Computed values

r²SCAN+rVV10 predicts that Cl$_{6}$KSn$_{2}$Tl in C2/c, no. 15 has a V$_{zz}$ at the K nucleus of 1.29 ×10²¹ V/m², a potassium electric field gradient (EFG) asymmetry parameter of 0.21, a K quadrupolar coupling magnitude of 1.88 MHz, a highest ν$_{NQR}$(K) of 0.948 MHz, a V$_{zz}$ at the Tl nucleus of -4.70 ×10²¹ V/m² and a thallium electric field gradient (EFG) asymmetry parameter of 0.95.